Calculated properties

crystal, system, method, remark, result
a 4-atom Mg cluster on Ta(110), lowest heaped or upright form, r2SCAN+rVV10, -, "minimum Mg-Mg interatomic distance in the cluster 3.05 angstrom; shortest bond length to surface Ta 2.92 angstrom; net Bader charge of the cluster 2.64 e; cluster net spin magnetic moment from Hirshfeld analysis 0.8 μB; metal–support adhesion energy of the whole cluster, with the free cluster held in its adsorbed shape (positive if bound) 6.22 eV"
4-atom Mg nucleus on a Mo(110) substrate, lowest in energy among the heaped or upright isomers, r2SCAN+rVV10, -, "minimum Mg-Mg interatomic distance in the cluster 3.06 angstrom; shortest bond length to surface Mo 2.79 angstrom; net Bader charge of the cluster 2.93 e; cluster net spin magnetic moment from Hirshfeld analysis 0.0 μB; metal–support adhesion energy of the whole cluster, with the free cluster held in its adsorbed shape (positive if bound) 6.31 eV"
3-atom magnesium nucleus on the clean GaAs(110) surface, "lowest-energy 2D structure, lying flat", r2SCAN+rVV10, may include a change of the surface itself; the flat form isn't level, "minimum Mg-Mg interatomic distance in the cluster 3.00 angstrom; shortest bond length to surface As 2.59 angstrom; net Bader charge of the cluster 4.04 e; cluster net spin magnetic moment from Hirshfeld analysis 0.0 μB; metal–support adhesion energy of the whole cluster, with the free cluster held in its adsorbed shape (positive if bound) 4.56 eV"